LAK gives cubic NbO3Sr (uniaxially strained by -3% along [001]) a density of states within about 0.2 eV of the Fermi level of 0.234 states/eV per atom. PBEsol gives AgZr (R-3m) a density of states within about 0.2 eV of the Fermi level of 1.049 states/eV per atom, a mean Fermi velocity of 3.762 10⁵ m/s and an energy relative to the P4/nmm structure of 216.7 meV/atom. PBEsol predicts that Mo3N4Zr (P-3m1) (pressure: 12 GPa) has a density of states within about 0.2 eV of the Fermi level of 0.361 states/eV per atom. r2SCAN gives a sheet of TaSSe (+2% biaxial strain in its plane) a density of states within about 0.2 eV of the Fermi level of 0.814 states/eV per atom, an energy relative to the unstrained cell of 12.53 meV/atom and a mean in-plane stress, positive in tension of 2.867 N/m. LDA predicts that CuGaO2 (P3m1) has a density of states within about 0.2 eV of the Fermi level of 0.398 states/eV per atom and a mean Fermi velocity of 1.241 10⁵ m/s. r2SCAN predicts that MgCu2SiO4 (P-3m1) (remark: doubtful) has a density of states within about 0.2 eV of the Fermi level of 0.349 states/eV per atom. optB88-vdW gives NbO6Sr2Ti (P4/mmm) (shear strain of +0.75% between the [110] and [001] directions) a density of states within about 0.2 eV of the Fermi level of 0.200 states/eV per atom, an energy relative to the unstrained cell of 0.207 meV/atom and a shear stress of 0.689 GPa. LDA gives LaNbS4 (Cm) (pressure: 1 GPa) (remark: doubtful) a density of states within about 0.2 eV of the Fermi level of 0.410 states/eV per atom. PBEsol predicts that TaRu (P4/mmm) has a density of states within about 0.2 eV of the Fermi level of 0.981 states/eV per atom and a mean Fermi velocity of 4.993 10⁵ m/s. LDA gives Pb2Te5V2 (P-3m1) a density of states within about 0.2 eV of the Fermi level of 0.871 states/eV per atom, a spin polarisation near the Fermi level of 92.20 % and a largest spin moment on one atom of 2.053 μB. LDA gives CaPd2Si2 (I4/mmm) a density of states within about 0.2 eV of the Fermi level of 0.523 states/eV per atom. r2SCAN predicts that TiAl2 (Fm-3m) (remark: doubtful) has a density of states within about 0.2 eV of the Fermi level of 0.632 states/eV per atom.